[HSE06 ΔSCF on r2SCAN geometries] amorphous ternary oxide containing gallium and zinc in a mole ratio of 5 to 1, Ga atom (with a share of the trapped electrons; neighbours O at 1.86, 1.88 and 1.93 Å; nearest metal Ga at 2.45 Å; 1.53 Å from the defect) at an O vacancy (charge 0; the missing O was bonded to 3 Ga; nearest metals Ga at 1.5 Å, Ga at 1.9 Å, Ga at 2.5 Å, Ga at 3.1 Å and Ga at 3.5 Å) (remark: not checked against measurements; a learned potential made the glass): core-level Ga 2p binding-energy shift (relative to its element's mean in the defect-free film) = -0.67 eV
[HSE06 ΔSCF on r2SCAN geometries] InGaZnO4 (amorphous, quench rate = 3 K/ps), Ga atom (with a share of the trapped electrons; neighbours O at 1.86, 1.89 and 1.92 Å; nearest metal Zn at 2.69 Å; 1.62 Å from the defect) at an O vacancy (charge 0; the missing O was bonded to 1 Ga and 3 Zn; nearest metals Ga at 1.6 Å, Zn at 1.8 Å, Zn at 1.8 Å, Zn at 3.1 Å and Ga at 3.4 Å) (remark: not checked against measurements; a learned potential made the glass): core-level Ga 2p binding-energy shift (relative to its element's mean in the defect-free film) = -0.52 eV
[HSE06 ΔSCF] a-SiO2/a-InGaZnO4 stack (model 2), Ga atom (bonded to 5 O at 1.83 to 2.06 Å; 4.8 Å into the amorphous InGaZnO4 from the interface) in a stack (remark: atoms' shifts narrowly missed their lab check; one small model of the interface): core-level Ga 2p binding-energy shift (relative to the mean line inside the amorphous InGaZnO4) = 0.20 eV
[r2SCAN ΔSCF] a-In–Ga–Zn–O with cation ratio In:Ga:Zn = 3:1:1, Ga atom (neighbours O at 1.88, 1.90, 1.93 and 2.03 Å; H at 1.66 Å; nearest metal Zn at 2.89 Å; 1.66 Å from the defect) at an O vacancy holding two H (charge 0; as two H on metals; the missing O was bonded to 3 In and 1 Ga; nearest metals Ga at 1.8 Å, In at 2.3 Å, In at 2.7 Å, In at 2.7 Å and In at 3.4 Å) (remark: not checked against measurements; a learned potential made the glass): core-level Ga 2p binding-energy shift (relative to its element's mean in the defect-free film) = -0.15 eV
[r2SCAN ΔSCF] a-In–Ga–Zn–O with cation ratio In:Ga:Zn = 2:3:1, random atom, pristine structure (remark: not checked against measurements; a learned potential made the glass): core-level Ga 2p binding-energy shift (relative to its element's mean in the defect-free film, mean over 4 sites) = 0.21 eV, core-level Ga 2p binding-energy shift (relative to its element's mean in the defect-free film, lowest of 4 sites) = -0.15 eV, core-level Ga 2p binding-energy shift (relative to its element's mean in the defect-free film, highest of 4 sites) = 0.50 eV, scatter (1σ) of the core-level Ga 2p binding-energy shift (over 4 sites) = 0.27 eV, core-level In 3d binding-energy shift (relative to its element's mean in the defect-free film, mean over 4 sites) = -0.27 eV, core-level In 3d binding-energy shift (relative to its element's mean in the defect-free film, lowest of 4 sites) = -0.64 eV
[r2SCAN ΔSCF] amorphous ternary oxide containing indium and gallium in a mole ratio of 1 to 5, nearest metal to an H on metal at interstitial H (charge -1) (remark: not checked against measurements; a learned potential made the glass; without the cell's charged background, about 0.2 eV higher per unit of positive charge; some sites include a lasting rearrangement of the glass; most sites probably have a lower form): core-level Ga 2p binding-energy shift (relative to its element's mean in the defect-free film, mean over 8 sites where that is Ga) = -0.49 eV, core-level Ga 2p binding-energy shift (relative to its element's mean in the defect-free film, lowest of 8 sites where that is Ga) = -0.64 eV, core-level Ga 2p binding-energy shift (relative to its element's mean in the defect-free film, highest of 8 sites where that is Ga) = -0.27 eV
[LAK ΔSCF on r2SCAN geometries] a-In–Ga–Zn–O with cation ratio In:Ga:Zn = 1:3:2, Ga atom (neighbours O at 1.81, 1.83 and 1.88 Å; H at 1.56 Å; nearest metal Ga at 3.02 Å; 1.56 Å from the defect) at an O vacancy holding one H (charge +1; as H on metal; the missing O was bonded to 2 Ga and 1 Zn; nearest metals Ga at 1.7 Å, Zn at 1.9 Å, Ga at 2.1 Å, Ga at 2.9 Å and In at 3.5 Å) (remark: not checked against measurements; a learned potential made the glass; without the cell's charged background, about 0.2 eV higher per unit of positive charge): core-level Ga 2p binding-energy shift (relative to its element's mean in the defect-free film) = -0.01 eV
[HSE06 ΔSCF on r2SCAN geometries] a-Ga2O3, Ga atom (with a share of the trapped electrons; neighbours O at 1.84, 1.89 and 1.93 Å; nearest metal Ga at 2.49 Å; 1.61 Å from the defect) at an O vacancy (charge 0; the missing O was bonded to 3 Ga; nearest metals Ga at 1.6 Å, Ga at 1.6 Å, Ga at 3.0 Å, Ga at 3.1 Å and Ga at 3.8 Å) (remark: not checked against measurements; a learned potential made the glass): core-level Ga 2p binding-energy shift (relative to its element's mean in the defect-free film) = -0.41 eV
[HSE06 ΔSCF on r2SCAN geometries] amorphous ternary oxide containing indium and gallium in a mole ratio of 1 to 1, Ga atom (with a share of the trapped electrons; neighbours O at 1.88, 1.90 and 1.96 Å; nearest metal Ga at 2.43 Å; 3.1 Å from the defect) at interstitial H (charge -1; as a hydroxyl; nearest metals Ga at 2.4 Å, In at 2.6 Å, Ga at 2.9 Å, Ga at 3.0 Å and Ga at 3.1 Å) (remark: not checked against measurements; a learned potential made the glass; metals trap two of the electrons, and in HSE06 such forms are almost never as stable as charge +1; includes a lasting rearrangement of the glass; without the cell's charged background, about 0.2 eV higher per unit of positive charge): core-level Ga 2p binding-energy shift (relative to its element's mean in the defect-free film) = -0.44 eV
[HSE06 ΔSCF on r2SCAN geometries] CuAu-I ordered InGaAs2 (space group P-4m2), Hf on Ga's site, In and Ga in alternate (001) planes (the real alloy is mostly random), charge +1, atom: Ga with 4 As at 2.46 to 2.50 Å, 4.2 Å from the defect (remark: such values missed their lab check, which had only other elements; one k-point can split like atoms by about 0.3 eV): core-level Ga 2p binding-energy shift (relative to the perfect crystal) = 0.25 eV
[HSE06 ΔSCF on r2SCAN geometries] a-In–Ga–Zn–O with cation ratio In:Ga:Zn = 1:1:2, Ga atom (with a share of the trapped electrons; neighbours O at 1.88, 1.92 and 1.92 Å; nearest metal Ga at 2.56 Å; 1.55 Å from the defect) at an O vacancy (charge 0; the missing O was bonded to 1 In and 2 Ga; nearest metals Ga at 1.5 Å, Ga at 1.6 Å, In at 2.3 Å, Zn at 3.1 Å and Ga at 3.4 Å) (remark: not checked against measurements; a learned potential made the glass): core-level Ga 2p binding-energy shift (relative to its element's mean in the defect-free film) = 0.00 eV
[LAK ΔSCF on r2SCAN geometries] amorphous In-Ga-Zn oxide (In:Ga:Zn = 1:1:4), metal with a share of the trapped electrons at an O vacancy (charge 0) (remark: not checked against measurements; a learned potential made the glass; some sites include a lasting rearrangement of the glass): core-level Ga 2p binding-energy shift (relative to its element's mean in the defect-free film, mean over 8 sites where that is Ga) = -0.30 eV, core-level Ga 2p binding-energy shift (relative to its element's mean in the defect-free film, lowest of 8 sites where that is Ga) = -0.66 eV, core-level Ga 2p binding-energy shift (relative to its element's mean in the defect-free film, highest of 8 sites where that is Ga) = -0.01 eV, scatter (1σ) of the core-level Ga 2p binding-energy shift (over 8 sites where that is Ga) = 0.18 eV